Simulation summary

Within r2SCAN+rVV10, orthorhombic rubidium niobium palladium sulfide (Rb2NbPdS4) (Fddd) is found to have an electron band mass of 2.40 m_e.
Within r2SCAN, SrPt3 (R-3m) is found to have an interband ε_2 at 0.5 eV of 65, an interband ε_2 at 0.75 eV of 45, an interband ε_2 at 1 eV of 44, an interband ε_2 at 1.25 eV of 37, an interband ε_2 at 1.5 eV of 36 and an interband ε_2 at 2 eV of 22.
Within r2SCAN+rVV10 shifted to the HSE06 gap, monoclinic Ag(BF4)2 (C2/m) is found to have an index of refraction at 589 nm for light polarized 45° from the c-axis of 1.46, a b-axis refractive index at 589 nm of 1.48 and a refractive index at 589 nm in a direction 43° from the a axis of 1.81.
Within r2SCAN, tetragonal Mn-Rh-Pt-In compound MnRhPtIn (I-4m2) is found to have a per-atom electron population of the occupied In(5s) states of 1.2, an indium 5s band centre (filled states only, Fermi level at zero) of -6.82 eV, a per-atom electron population of the occupied In(5p) states of 2.3 and an indium 5p band centre (filled states only, Fermi level at zero) of -4.07 eV.
Within r2SCAN+rVV10, rhombohedral manganese palladium telluride (MnPdTe6) (R-3) is found to have a per-atom electron population of the occupied Mn(3d) states of 5.7, a manganese 3d band centre (filled states only, Fermi level at zero) of -3.03 eV, a per-atom electron population of the occupied Pd(4d) states of 9.2, a palladium 4d band centre (filled states only, Fermi level at zero) of -3.80 eV, a per-atom electron population of the occupied Te(5s) states of 1.9 and a tellurium 5s band centre (filled states only, Fermi level at zero) of -11.50 eV.
Sr2Au4InAl3 (P-4m2) was studied in r2SCAN, where its unscreened free-carrier plasma energy ħω_p equals 5.02 eV, its lowest bare plasma energy over all polarisations equals 3.18 eV, its lowest-energy plasmon equals 8.36 eV, its localized surface plasmon resonance quality factor −ε_1/ε_2 at 633 nm equals 0.62, its α_s (opaque sample) equals 28 % and its visible transmittance T_vis at a film thickness of 10 nm equals 27 %.
Within r2SCAN, rhombohedral EuSc(BO3)2 (R-3) is found to have a Eu magnetic moment of 5.99 μB.
tetragonal Mn-Ru-Sn compound MnRuSn4 (I4/mcm) was studied in r2SCAN, where its D(E_F) with spin-orbit interaction equals 0.11 per eV per atom.
orthorhombic Y-Rh-Zn compound Y3Rh2Zn9 (Immm) was studied in r2SCAN, where its unscreened free-carrier plasma energy ħω_p equals 3.77 eV, its lowest bare plasma energy over all polarisations equals 2.82 eV, its lowest-energy plasmon equals 13.54 eV, its localized surface plasmon resonance quality factor −ε_1/ε_2 at 633 nm equals 0.79, its α_s (opaque sample) equals 33 % and its visible transmittance T_vis at a film thickness of 10 nm equals 33 %.
Within r2SCAN, orthorhombic Hf-Pd-Al compound Hf3PdAl3 (Cmcm) is found to have a volume-normalized absorption cross section of a small nanosphere in water (400–700 nm) of 17 μm²/μm³ and a volume-normalized absorption cross section of a small nanosphere in water (700–1350 nm) of 5.4 μm²/μm³.
orthorhombic scandium aluminum silicide (ScAlSi) (Cmcm) was studied in r2SCAN, where its interband ε_2 at 0.5 eV equals 19, its interband ε_2 at 0.75 eV equals 26, its interband ε_2 at 1 eV equals 34, its interband ε_2 at 1.25 eV equals 29, its interband ε_2 at 1.5 eV equals 26 and its interband ε_2 at 2 eV equals 24.
Within r2SCAN+U, monoclinic MnSn(PO4)2 (P21/m) is found to have a band gap pressure coefficient of -23.2 meV/GPa, a computed volume deformation potential of the band gap a_V of 1.01 eV, a computed derivative of the smallest direct gap with respect to ln V of 0.92 eV, a d ln μ/d ln V of the magnetic moment μ of 0.01 and an incompressibility K of 43.5 GPa.